Computed values

Within LAK with a full core hole on r2SCAN geometries, a hydroxyl's O at interstitial H (charge +1) in amorphous phase of InGaZnO4 (3 K/ps quench) (remark: such values missed their lab check; a learned potential made the glass; most sites include a lasting rearrangement of the glass) is found to have a 15-site average of the O K-shell photoabsorption threshold E_th (0.25 Mb crossing, 1 eV smearing, calibrated to the experimental ZnO peak position) of 533.46 eV, a lowest O K-edge XAS onset energy among 15 sites (at a cross section of 0.25 Mb, broadened by 1 eV, aligned to the experimental ZnO peak) of 532.86 eV, a maximum O K-edge absorption onset over 15 sites (cross-section threshold 0.25 Mb, 1 eV broadening, calibrated to the measured ZnO peak) of 533.93 eV, a 1σ spread in the O K-edge onset energy across 15 sites of 0.33 eV, an E_centroid (O K-edge XAS, 528–548 eV, 1 eV broadening, calibrated to expt. ZnO peak, avg. of 15 sites) of 539.36 eV and an O K-edge absorption centroid (528–548 eV, 1 eV broadening, calibrated to the measured ZnO peak, minimum over 15 sites) of 538.96 eV.